| formula | system | functional | remark | shortest bond from adsorbate Pt to surface Pt [Å] | shortest bond from adsorbate C to surface Pt [Å] | shortest bond from adsorbate Cl to surface Pt [Å] | longest Pt-C bond length within the adsorbate [Å] | C-O bond length within the adsorbate [Å] | longest Pt-Cl bond length within the adsorbate [Å] |
|---|---|---|---|---|---|---|---|---|---|
| PtCl2(CO)2 on Si-terminated PtSi(011) (cell axes b < a < c) pre-covered with 17.7 Pt/nm² | 1.58 nm² cell | rev-vdW-DF2 | the surface itself rearranges; an adsorbed state may be short-lived | 2.74 | 1.93 | 2.40 | 2.10 | 1.17 | 2.43 |